First-principles data

Q: What does r2SCAN+rVV10 give for HMnCl3 in #2 (remark: not the ground state)?
A: The highest spin moment of any atom is 4.535 μB.

Task: estimate the vdW-DF-cx result for orthorhombic LaYO3 in #62 (remark: doubtful: it includes the strain energy of another functional's geometry).
Answer: ΔE_f -3.74 eV atom⁻¹

Task: estimate the HSE result for RbTl3La2In2O8 in C2/m.
Answer: mass per unit volume 7.923 g/cm³, average nearest-neighbor distance 2.432 Å, lattice constant a 12.16 Å, cell length b 7.119 Å, lattice parameter c 7.594 Å and angle β between the conventional lattice vectors a and c 121.7 deg

Q: What does r²SCAN give for a neutral Ni vacancy in MoNiB2 in P21/m (32-atom cell, from the pure elements)?
A: The energy of formation is 1.53 eV.

Task: estimate the r²SCAN result for MnPt7Si2 in #139 (remark: not the ground state).
Answer: mean atomic volume 15.3 Å3/atom

Q: What does r2SCAN+SOC give for the (10-10) facet of Pt5Al in #189 (8.3 Å thick film) (remark: doubtful: it includes the strain energy of another functional's geometry)?
A: The surface formation energy is 2.03 J m-2.

Q: What does GGA-PBEsol give for LaY3As4 in Cmmm?
A: The mean density of states in a window of roughly ±0.4 eV centred on E_F is 0.138 states/eV per atom.

Q: What does r²SCAN give for CaNiGa4 in #51?
A: The ΔE_f is -0.42 eV atom⁻¹.

Task: estimate the PET-MAD-S 1.6 (machine-learned potential) result for Hf2ZrIn4 in #127.
Answer: mean atomic volume 23.2 Å3/atom

Task: estimate the DFT-LDA result for a neutral Bi-on-P antisite in Ti2PBi in P63/mmc (32-atom cell).
Answer: mean density of states in a window of roughly ±0.4 eV centred on E_F 0.558 states/eV per atom

Q: What does rVV10 give for a sheet of BiSBr in P21/m (2 layers)?
A: The ionization energy is 6.61 eV.

Task: estimate the r²SCAN result for a (10-10)-oriented film of SrAl (t ≈ 12 Å, outermost Al atoms replaced with Zn).
Answer: electron work function 2.65 eV